Al₂PSb (#43) (I4̄ atomic arrangement) was studied in r2SCAN, where its mean atomic volume equals 25 Å³ per atom.
Within PET-MAD-S 1.6 (machine-learned potential), SnAl₂GeP₄ (#38) (Amm2 ordered phase, 100% dissimilar pairs) is found to have a mean atomic volume of 21 Å³ per atom.
Within PBEsol, Sr2FeMoS6 (Fm-3m) is found to have a mean atomic volume of 20 Å³ per atom.
Ba₂CePuO₆ (#225) was studied in r2SCAN, where its mean atomic volume equals 17 Å³ per atom.
Within HSE06, Ag₂HgSiSTe₃ (#8) is found to have a mean atomic volume of 30 Å³ per atom.
Ni₂Cu₂Sn₃ (#38) was studied in vdW-DF2, where its mean atomic volume equals 20 Å³ per atom.
SrYAgSe3 (Cmcm) (+1% biaxial strain in the (100) plane) was studied in r2SCAN, where its mean atomic volume equals 26 Å³ per atom.
Within PBEsol, Ca₃V₂O₆ (#167) (remark: doubtful) is found to have a mean atomic volume of 11 Å³ per atom.
Within MACE-MPA-0 (machine-learned potential), HfWN₂ (#174) (biaxial ε∥ = -0.8%, (101̄0) plane) is found to have a mean atomic volume of 12 Å³ per atom.
Within PBEsol, Fe₅Al₃ (#229) (biaxial ε∥ = -1%, (001) plane) is found to have a mean atomic volume of 11 Å³ per atom.
Within PBEsol, NaLiInGaS₄ (#82) is found to have a mean atomic volume of 23 Å³ per atom.
Within PBEsol, InGaB4As6 (Cm) is found to have a mean atomic volume of 17 Å³ per atom.